Computed values

| Formula | Symmetry | Theory | Heat of formation [eV per atom] |
|---|---|---|---|
| KBaNi4P4 | P4/mmm | DFT (r2SCAN) | -0.72 |
| scheelite HfGeO4 | - | PBE0 | -2.70 |